We ran r2SCAN+U+rVV10 on CrF2 in Pna21 and found that its net spin moment is 1.33 μ_B/atom.

When KWOF₅ in Cm, monoclinic is calculated with r2SCAN+rVV10, the net spin moment is 0.00 μ_B/atom.

We ran DFT (PBE) on Ho3Pt2Al3Si in P-62m (remark: 4f moments left out) and found that its net spin moment is 0.00 μ_B/atom.

When HgNiF₅ in C2/c, monoclinic is calculated with r2SCAN+U, the net spin moment is 0.00 μ_B/atom.

When CsLiMoO₄ in F-43m, cubic is calculated with DFT (PBE), the net spin moment is 0.00 μ_B/atom.

When K₂MgHgCl₆ in Fm-3m, cubic is calculated with r2SCAN+rVV10, the net spin moment is 0.00 μ_B/atom.

We ran DFT (PBE) on ReBe₃ in P6₃/mmc, hexagonal and found that its net spin moment is 0.00 μ_B/atom.

When Rb2KIrO6 in Fm-3m is calculated with r2SCAN meta-GGA, the net spin moment is 0.00 μ_B/atom.

We ran HSE06 hybrid DFT on Ca₂Ge in Pnma, orthorhombic and found that its net spin moment is 0.00 μ_B/atom.

When LiMn₃O₆ in Pnnm, orthorhombic is calculated with r2SCAN+U, the net spin moment is 1.00 μ_B/atom.

When La₅Sb₂As₂Te in P6₃/mmc, hexagonal is calculated with r2SCAN meta-GGA, the net spin moment is 0.00 μ_B/atom.

We ran r2SCAN meta-GGA on LaTh2PS4 in Pmc21 and found that its net spin moment is 0.00 μ_B/atom.

We ran DFT (PBE) on Tb2TiB6 in P6/mmm (remark: 4f moments left out) and found that its net spin moment is 0.00 μ_B/atom.

When ScReF7 in I4mm is calculated with r2SCAN+rVV10, the net spin moment is 0.00 μ_B/atom.

We ran r2SCAN+U on MnICl in P-3m1, trigonal (remark: the magnetic order is undecided) and found that its net spin moment is 0.00 μ_B/atom.

When Li₂CrMoO₄ in Imma, orthorhombic is calculated with r2SCAN+U, the net spin moment is 0.00 μ_B/atom.

When Th3P4-type Th₃Sb₄ is calculated with r2SCAN+rVV10, the net spin moment is 0.00 μ_B/atom.

We ran r2SCAN meta-GGA on LuBiO₃ in P3m1, trigonal and found that its net spin moment is 0.00 μ_B/atom.

When LiMgAlH₆ in P2₁, monoclinic is calculated with r2SCAN meta-GGA, the net spin moment is 0.00 μ_B/atom.

When LiIr in P-6m2, hexagonal is calculated with r2SCAN meta-GGA, the net spin moment is 0.00 μ_B/atom.

We ran DFT (PBE) on Fe2SeI4 in C2 and found that its net spin moment is 0.00 μ_B/atom.

We ran r2SCAN meta-GGA on Gd2MgIrO6 in P21/c and found that its net spin moment is 1.30 μ_B/atom.

We ran r2SCAN+rVV10 on CrVO4-type TiPO₄ and found that its net spin moment is 0.00 μ_B/atom.

When FrCsSe₂ in R3m, rhombohedral is calculated with r2SCAN meta-GGA, the net spin moment is 0.00 μ_B/atom.

When Hf₃Ge₂O₁₀ in P-1, triclinic is calculated with DFT (PBE), the net spin moment is 0.00 μ_B/atom.

When LaAg in Pnma is calculated with r2SCAN meta-GGA, the net spin moment is 0.00 μ_B/atom.

When NiAs-type IrTe is calculated with r2SCAN meta-GGA, the net spin moment is 0.00 μ_B/atom.

We ran r2SCAN meta-GGA on ScO(OH) in Cmc2₁, orthorhombic and found that its net spin moment is 0.00 μ_B/atom.

When LiYSiSe4 in Pnma is calculated with r2SCAN+rVV10, the net spin moment is 0.00 μ_B/atom.

We ran r2SCAN+U on Sr₂OsVO₆ in C2/m, monoclinic and found that its net spin moment is 0.10 μ_B/atom.

We ran r2SCAN meta-GGA on CsMn₄AsS₃ in Amm2, orthorhombic and found that its net spin moment is 0.00 μ_B/atom.

When Sc₂ZrAs₂ in P4/mbm, tetragonal is calculated with r2SCAN meta-GGA (remark: the magnetic order is undecided), the net spin moment is 0.00 μ_B/atom.